Calculated properties

DFT-HSE06 gives a Si atom (bonded to 3 Si at 2.30 to 2.34 Å and 1 Ge at 2.37 Å; 4.1 Å from the defect's centre; 6.0 Å into the Si0.75Ge0.25 from the Si0.75Ge0.25/SiO2 interface at the channel's upper face) at C on Si's site with added H (charge -1; 3.0 Å into the Si0.75Ge0.25 from the Si0.75Ge0.25/SiO2 interface at the channel's upper face) in a stack of HfO₂/SiO₂ on Si₀.₇₅Ge₀.₂₅(001) pseudomorphically strained to Si (remark: one small model of the interface; the alloy is an ordered stand-in) a ground-state Si partial charge from intrinsic atomic orbitals of 0.04 e.
rev-vdW-DF2 predicts that the reaction Ir(EtCp)(chd)* + H* → Ir(chd)* + EtCpH* on Ir(100) (EtCpH: 1-ethylcyclopentadiene, chd: 1,3-cyclohexadiene) (remark: this method missed its lab check; an adsorbed state has a lower form, perhaps behind a barrier; only an estimate, as no saddle converged) has an activation energy relative to the separately adsorbed reactants of 0.13 eV.
DFT-PBEsol predicts that Cr on Mg's site in MgO (Fm-3m) (neutral, 4 unpaired electrons) has a chromium–oxygen distance for the 4 closest oxygen neighbors of 2.09 Å and an interatomic distance r between Cr and its 5th–6th closest O atoms of 2.23 Å.
rev-vdW-DF2//r2SCAN+rVV10 gives the ligand transfer F* + AlCl(CH3)2 → Cl* + AlF(CH3)2, which hands Cl to a top Sn atom (originally bonded to 6 F) on (001) surface of SnF₄ (1.65 nm² cell) (remark: not checked against measurements) an E_ads of the reactant prior to reaction (more negative = stronger binding) of -1.59 eV, a reaction energy from the separated reactants to the separated products of -0.57 eV, a final-state energy before desorption, relative to the separated reactants of -1.57 eV and a desorption energy of the volatile product of 1.00 eV.
DD-PBE0 on HSE06 geometries gives a selenium substitutional on oxygen in beta-Ga₂O₃ (C2/m) (charge +3, spin 1/2, on the O site with 3 Ga at a mean 1.91 Å, about C1 symmetry) (remark: this charge is never the stable one) a summed spin population Σρ(Ga) of 0.03 electrons, a summed spin population Σρ(O) of 0.38 electrons and a summed spin population Σρ(Se) of 0.59 electrons.
DFT-HSE06 predicts that a bismuth substitutional on germanium in ordered GeSe₀.₇₅S₀.₂₅ (P-1) (an ordered alloy, on the 2i site with 1 S + 2 Se neighbours at a mean 2.53 Å) has a shortest Bi–S bond length, q = +1 of 2.62 Å, a distance of the Bi atom from the lattice site, charge +1 of 0.15 Å, a shortest Bi–Se bond length, q = -1 of 2.82 Å and a distance of the Bi atom from the lattice site, charge -1 of 0.53 Å.
PW6B95-D3(BJ)//ωB97X-D3(BJ) gives the gas-phase proton-transfer reaction Nb(NH₂)₂Cl₃ + NH₃ → Nb(NH₂)₃Cl₂ + HCl (remark: the same calculation in ωB97M-V missed its lab check on transition metals' reaction enthalpies) a ΔH_rxn at 298 K of 65.3 kJ/mol.
DFT-r2SCAN predicts that an O atom (bonded to 1 In and 2 Ga; 3.99 Å from the defect) at an O vacancy (charge +2; the missing O was bonded to 3 Ga; nearest metals Ga at 1.8 Å, Ga at 1.9 Å, Ga at 3.3 Å, Ga at 3.5 Å and Ga at 3.6 Å) in amorphous InGaO_x (In/Ga = 1/5) (remark: not checked against measurements; a learned potential made the glass; includes a lasting rearrangement of the glass; without the cell's charged background, about 0.2 eV higher per unit of positive charge; with the core hole its sign may differ) has an initial-state O 1s core-level binding energy shift relative to the O average in the defect-free film of 0.19 eV and an O 1s BE shift (initial state only, same atom, defective minus pristine) of -0.01 eV.
rev-vdW-DF2 gives an ordered monolayer of the carboxylic acid C12H24O3 (R-COOH → RCOO* + ½ H2, R = 11-hydroxyundecyl) on bare TiN(100) (remark: not checked against measurements; a small difference, which magnifies errors) an incremental reaction energy per added molecule (3.20 → 3.74 nm⁻², negative if exothermic) of -3.4 eV and an incremental reaction energy per added molecule (3.74 → 4.48 nm⁻², negative if exothermic) of -3.4 eV.
rev-vdW-DF2 gives Cr at the Mo site of a free-standing 2H-phase Janus MoSSe monolayer (remark: its spin or shape changed in this method; such values missed their lab check) a transition level ε(0/-) measured from the VBM of 1.70 eV, a transition level ε(0/-) measured down from the CBM of -0.09 eV and a charge-state transition energy E(0/-1) on the absolute vacuum scale of -4.16 eV.
HSE06 on r2SCAN geometries predicts that a Ga atom (bonded to 4 O and 1 H; to 5 O without the defect; 1.78 Å from the defect) at an O vacancy holding one H (charge +1; as H on metal; the missing O was bonded to 3 Ga; nearest metals Ga at 1.8 Å, Ga at 1.8 Å, Ga at 2.0 Å, Zn at 2.9 Å and Ga at 3.0 Å) in amorphous GaZnO_x (Ga/Zn = 5/1) (remark: such values missed their lab check; a learned potential made the glass) has a ⁷¹Ga QCC (C_Q) of 25.4 MHz.
binary-encounter-Bethe (BEB) theory on G0W0 levels//ωB97X-D3(BJ) predicts that gaseous As4 (name: tetraarsenic) (remark: not checked against measurements) has a k_iz (Maxwellian, T_e = 2 eV) of 1.5e-15 m³/s, a k_iz (Maxwellian, T_e = 3 eV) of 9.1e-15 m³/s, a k_iz (Maxwellian, T_e = 5 eV) of 4.5e-14 m³/s and a k_iz (Maxwellian, T_e = 10 eV) of 1.8e-13 m³/s.